ZrPd5In4 [P4/mmm] was studied in r2SCAN, where its σ_abs/V for a small spherical nanoparticle in water at λ = 400–700 nm equals 23 μm²/μm³ and its σ_abs/V for a small spherical nanoparticle in water at λ = 700–1350 nm equals 5.4 μm²/μm³.